Simulation summary

tetragonal ordered Mg0.6Hg0.4Se in I-4m2, No. 119, +1.5% (001) biaxial strain, out-of-plane dimension fixed by DFT-LDA => reciprocal of the direction-averaged inverse hole effective mass 0.275 m_e
Be2Si2BiAs3 in C2 by TPSS => reciprocal of the direction-averaged inverse hole effective mass 0.191 m_e, optical transition energy (median) 3.805 eV
WMo2Se6 in P-6m2, +3% biaxial strain in the (0001) plane by rMGGAC => reciprocal of the direction-averaged inverse hole effective mass 0.913 m_e
SiO2 in P6322, -1% uniaxial strain along [1-100] by DFT (PBEsol) => reciprocal of the direction-averaged inverse hole effective mass 1.668 m_e, energy relative to the unstrained structure 0.532 meV/atom, uniaxial stress (+ tensile, − compressive) -0.701 GPa
orthorhombic Rb2Ag2HfS4 in C222, No. 21 by rMS-RPBEl => reciprocal of the direction-averaged inverse hole effective mass 0.863 m_e
tetragonal Sc2VPO8 in I-4m2, No. 119, under 6 GPa by DFT (r2SCAN) (remark: doubtful: two programs disagree under PBEsol) => reciprocal of the direction-averaged inverse hole effective mass 5.195 m_e
orthorhombic Ge2H6O2S in Cmcm, No. 63 by r2SCAN+D3(BJ)-ATM => reciprocal of the direction-averaged inverse hole effective mass 1.467 m_e
α-nickel(II) molybdate, biaxial ε_∥ = +1.6%, (001) plane by DFT (PBEsol) (remark: doubtful) => reciprocal of the direction-averaged inverse hole effective mass 1.417 m_e
monoclinic C16H6S6 in C2/c, No. 15 by DFT-LDA => reciprocal of the direction-averaged inverse hole effective mass 1.306 m_e
tetragonal Ag5FI4 in I4/mmm, No. 139 by DFT (r2SCAN) (remark: doubtful) => reciprocal of the direction-averaged inverse hole effective mass 1.209 m_e
triclinic C5H13N3O3 in P-1, No. 2, biaxial ε_∥ = -1%, (001) plane by HSE06+D3(BJ) (remark: doubtful) => reciprocal of the direction-averaged inverse hole effective mass 7.657 m_e
monoclinic BaNaBiTe3 in P2_1/m, No. 11 by DFT (r2SCAN) => reciprocal of the direction-averaged inverse hole effective mass 0.422 m_e
tetragonal Ga2Se2Te in I4_1md, No. 109, biaxial ε_∥ = +1%, (100) plane by DFT (r2SCAN) => reciprocal of the direction-averaged inverse hole effective mass 0.502 m_e, energy relative to the unstrained structure 0.893 meV/atom, ⟨σ_∥⟩ (tension positive) 0.574 GPa
tetragonal AlB4N5 in I-4, No. 82, +1.5% strain applied along the [001] axis by GFN1-xTB (tight binding) => reciprocal of the direction-averaged inverse hole effective mass 0.917 m_e, energy relative to the unstrained structure 2.133 meV/atom, uniaxial stress (+ tensile, − compressive) 6.535 GPa
monoclinic Cs2Tl3I2Br3 in C2/m, No. 12 by MVS => reciprocal of the direction-averaged inverse hole effective mass 1.048 m_e
rhombohedral ordered Rb2.5Li0.5Sb0.5As0.5 in R3m, No. 160, keeping the K5LiSbAs lattice by LAK => reciprocal of the direction-averaged inverse hole effective mass 1.241 m_e
monoclinic ordered ZnSnP1.5Sb0.5 in C2, No. 5 by DFT (PBEsol) (remark: doubtful: the gap is so narrow that the bands may be inverted) => reciprocal of the direction-averaged inverse hole effective mass 0.077 m_e
cubic silver(I) phosphide (Ag3P) in Pm-3m, No. 221 by optB88-vdW => reciprocal of the direction-averaged inverse hole effective mass 0.678 m_e, C11 112.2 GPa, C12 9.55 GPa, C44 -0.61 GPa
monoclinic ordered K2PtTe1.5Se0.5 in Cm, No. 8 by GLLB-SC (remark: doubtful) => reciprocal of the direction-averaged inverse hole effective mass 0.576 m_e
tetragonal SnH8 in I-4m2, No. 119, under 1 GPa by vdW-DF (remark: doubtful) => reciprocal of the direction-averaged inverse hole effective mass 2.422 m_e
orthorhombic ordered Cd0.25Hg0.25Zn0.5Te in Aem2, No. 39, Cm-ordered, unlike-pair fraction 62% by DFT (PBEsol) => reciprocal of the direction-averaged inverse hole effective mass 0.116 m_e, total energy with respect to the Pm configuration with 46% unlike-atom pairs -2.067 meV/atom
SnSSe in P63mc by rev-vdW-DF2 => reciprocal of the direction-averaged inverse hole effective mass 0.821 m_e
cubic neon (Ne) in Im-3m, No. 229, +3% (001) biaxial strain, out-of-plane dimension fixed by r2SCAN+D3(BJ) (remark: doubtful: two programs disagree under rVV10) => reciprocal of the direction-averaged inverse hole effective mass 6.176 m_e, energy relative to the unstrained structure 0.666 meV/atom
monoclinic Sc2CuAgO4 in C2/m, No. 12, under 4.5 GPa by WC => reciprocal of the direction-averaged inverse hole effective mass 1.327 m_e
monoclinic XeC2O4F2 in C2/m, No. 12, under 3 GPa by rVV10 (remark: doubtful) => reciprocal of the direction-averaged inverse hole effective mass 3.023 m_e
monoclinic C10H6Ga2F4N4 in C2/m, No. 12 by r2SCAN+rVV10 (remark: doubtful) => reciprocal of the direction-averaged inverse hole effective mass 4.183 m_e
C2H6Hg in P21/c by rVV10 (remark: doubtful) => reciprocal of the direction-averaged inverse hole effective mass 2.469 m_e
C10H8Cl2F2N2Pt in P-1, at 1 GPa by HSE06+D3(BJ) (remark: doubtful) => reciprocal of the direction-averaged inverse hole effective mass 6.995 m_e
cubic LaOH in F-43m, No. 216 by hybrid DFT (HSE06) (remark: doubtful) => reciprocal of the direction-averaged inverse hole effective mass 1.292 m_e
trigonal ordered Sn0.5Si0.5O2 in P312, No. 149 by DFT (PBEsol) => reciprocal of the direction-averaged inverse hole effective mass 1.565 m_e
triclinic C5H4N2O3S2 in P-1, No. 2 by r2SCAN+D3(BJ) (remark: doubtful) => reciprocal of the direction-averaged inverse hole effective mass 1.849 m_e
antiperovskite Na3SeH by DFT (PBEsol) => reciprocal of the direction-averaged inverse hole effective mass 1.089 m_e